Crystal & System & Theory & Remark & Result \\
\hline
hexagonal La$_{2}$O$_{3}$ with a bare (0001) surface & C atom (in C5H7O2; bonded to H and 2 C) of reacted acetylacetone (enol) (split into C5H7O2 (on La) and H (on O)), areal coverage of 0.83 per square nanometer & r2SCAN ΔSCF on r2SCAN+rVV10 geometries & not checked against measurements; other products may be lower; a little less sure, as it converged slowly & C 1s XPS chemical shift vs. C bonded to H and 2 C in the free acetylacetone (Hacac) molecule -1.10 eV; final-state (screening) part of the C 1s shift (relative to C bonded to H and 2 C in gaseous Hacac) -1.31 eV \\
amorphous SiO$_{2}$ with 4.1 OH groups/nm² & C atom (in C12H28HfO4; bonded to H, O and 2 C; C-O 1.41 Å, C-C 1.52 Å; one of 3 alike) of reacted Hf(OiPr)4 (split into C9H21HfO3 (on O) and C3H7O (on Si)), areal coverage of 0.34 per square nanometer & r2SCAN ΔSCF on r2SCAN+rVV10 geometries & not checked against measurements; one small patch, and a learned potential made the glass; the surface is metastable, as it has a lower form; other products may be lower & core-level C 1s binding-energy shift (relative to C bonded to H, O and 2 C in gaseous Hf(OiPr)4) -0.09 eV; initial-state part of the C 1s shift (relative to C bonded to H, O and 2 C in gaseous Hf(OiPr)4) 0.37 eV; final-state (screening) part of the C 1s shift (relative to C bonded to H, O and 2 C in gaseous Hf(OiPr)4) -0.46 eV \\
amorphous InGaZnO$_{4}$ with 6.9 OH groups/nm² & C atom (bonded to H and 2 C, and to Zn of the surface) of intact adsorbed Pt(MeCp)Me3, areal coverage of 0.86 per square nanometer & r2SCAN ΔSCF on r2SCAN+rVV10 geometries & not checked against measurements; one small patch, and a learned potential made the glass; the surface is metastable, as it has a lower form; partly dissociated, with a bond stretched by over 18%; a bond of the surface opens & core-level C 1s binding-energy shift (relative to C bonded to H, 2 C and Pt in gaseous Pt(MeCp)Me3, 1.41, 1.43 and 2.33 Å from its heavy neighbours) -1.43 eV; initial-state part of the C 1s shift (relative to C bonded to H, 2 C and Pt in gaseous Pt(MeCp)Me3, 1.41, 1.43 and 2.33 Å from its heavy neighbours) -0.50 eV; final-state (screening) part of the C 1s shift (relative to C bonded to H, 2 C and Pt in gaseous Pt(MeCp)Me3, 1.41, 1.43 and 2.33 Å from its heavy neighbours) -0.93 eV \\
gaseous 3-hexyne & C atom (bonded to 2 C; one of 2 alike), free molecule & CCSD(T) with a fixed core hole on r2SCAN+rVV10 geometries & - & C 1s CLS relative to C coordinated to 4 H in an isolated CH$_{4}$ molecule -0.91 eV \\
amorphous Al$_{2}$O$_{3}$ with 7.2 OH groups/nm² & C atom (in a molecule with no bond to the surface; bonded to 3 H and C; one of 2 alike) of intact adsorbed tricarbonyl(2,3-dimethylbutadiene)ruthenium, areal coverage of 0.90 per square nanometer & r2SCAN ΔSCF on r2SCAN+rVV10 geometries & not checked against measurements; one small patch, and a learned potential made the glass; the surface is metastable, as it has a lower form & core-level C 1s binding-energy shift (relative to C bonded to 3 H and C in gaseous Ru(dmbd)(CO)3) -0.58 eV; initial-state part of the C 1s shift (relative to C bonded to 3 H and C in gaseous Ru(dmbd)(CO)3) 0.07 eV; final-state (screening) part of the C 1s shift (relative to C bonded to 3 H and C in gaseous Ru(dmbd)(CO)3) -0.65 eV \\
Ge(100)-p(2×2) (clean, buckled dimers) & C atom (bonded to 3 H and Si; one of 6 alike) of intact adsorbed SiMe3(NHSiMe3), areal coverage of 0.78 per square nanometer & HSE06 ΔSCF on r2SCAN+rVV10 geometries & not checked against measurements & core-level C 1s binding-energy shift (relative to C bonded to 3 H and Si in gaseous SiMe3(NHSiMe3)) -0.17 eV \\
amorphous Si$_{3}$N$_{4}$ surface with 4.3 NH$_{2}$ and 4.3 NH groups per nm² & C atom (in C11H20O2; bonded to 4 C; C-C 1.52 to 1.54 Å) of reacted 2,2,6,6-tetramethyl-3,5-heptanedione (enol) (inserted into a surface Si-N bond), areal coverage of 0.43 per square nanometer & PBEsol ΔSCF on r2SCAN+rVV10 geometries & not checked against measurements; one small patch, and a learned potential made the glass; the surface is metastable, as it has a lower form; other products may be lower & core-level C 1s binding-energy shift (relative to C bonded to 4 C in gaseous Hthd, 1.51, 1.53, 1.54 and 1.54 Å from its heavy neighbours) -1.28 eV \\
pristine monoclinic ZrO$_{2}$($\bar{1}$11) & C atom (in C9H21O3Ti; bonded to 3 H and C; one of 6 alike) of reacted Ti(OiPr)4 (split into C9H21O3Ti (on O and Zr) and C3H7O (on Zr)), areal coverage of 0.56 per square nanometer & r2SCAN ΔSCF on r2SCAN+rVV10 geometries & not checked against measurements; other products may be lower & core-level C 1s binding-energy shift (relative to C bonded to 3 H and C in gaseous Ti(OiPr)4) -0.15 eV; initial-state part of the C 1s shift (relative to C bonded to 3 H and C in gaseous Ti(OiPr)4) 0.79 eV; final-state (screening) part of the C 1s shift (relative to C bonded to 3 H and C in gaseous Ti(OiPr)4) -0.94 eV \\
amorphous HfO$_{2}$ with 6.7 F atoms/nm² & C atom (bonded to H and 2 C) of intact adsorbed acetylacetone (enol), areal coverage of 0.84 per square nanometer & PBEsol ΔSCF on r2SCAN+rVV10 geometries & not checked against measurements; one small patch, and a learned potential made the glass; the surface is metastable, as it has a lower form & C 1s XPS chemical shift vs. C bonded to H and 2 C in the free acetylacetone (Hacac) molecule 0.74 eV \\
(11$\bar{2}$0) 4H-SiC with a nitrided SiO$_{2}$ dielectric & C atom (bonded to 1 H at 1.11 Å and 3 Si at 1.92 to 1.93 Å; bonded to the added H; 2.3 Å into the 4H-SiC from the interface) at interstitial H (charge +1; 3.3 Å into the 4H-SiC from the interface) in a stack & PBEsol ΔSCF on HSE06 geometries & atoms' shifts narrowly missed their lab check; one small model of the interface & ΔE$_{B}$(C 1s) relative to the mean E$_{B}$ inside the 4H-SiC without the defect 1.53 eV; C 1s core-level shift in the initial-state approximation, relative to the average for atoms inside the 4H-SiC in the absence of the defect 1.39 eV; final-state shift ΔE$_{final}$(C 1s) vs. the mean line inside defect-free 4H-SiC 0.14 eV \\
Mo(110), with half a layer of O in threefold hollows (2×1) & C atom (in C4H10O3P; bonded to 2 H, C and P) of reacted BuPO3H2 (split into C4H10O3P (on Mo) and H (on O)), coverage 0.55 per nm² & RPBE ΔSCF on r2SCAN+rVV10 geometries & not checked against measurements; other products may be lower & core-level C 1s binding-energy shift (relative to C bonded to 2 H, C and P in gaseous BuPO3H2, after adding the adsorbate-free surface's work function) -0.53 eV \\
clean NiAl(110) & C atom (in a molecule with no bond to the surface; bonded to 3 H and C) of intact adsorbed Pt(MeCp)Me3, areal coverage of 1.08 per square nanometer & r2SCAN ΔSCF on r2SCAN+rVV10 geometries & not checked against measurements & core-level C 1s binding-energy shift (relative to C bonded to 3 H and C in gaseous Pt(MeCp)Me3, after adding the adsorbate-free surface's work function) -1.12 eV; initial-state part of the C 1s shift (relative to C bonded to 3 H and C in gaseous Pt(MeCp)Me3, after adding the adsorbate-free surface's work function) 0.46 eV; final-state (screening) part of the C 1s shift (relative to C bonded to 3 H and C in gaseous Pt(MeCp)Me3, after adding the adsorbate-free surface's work function) -1.58 eV \\